Calculations on Ir$_2$Se$_5$Sn (P2/m, No. 10) with r2SCAN+rVV10 yield a shortest Ir–Se bond length of 2.44 Å and a shortest Sn–Se bond length of 2.53 Å.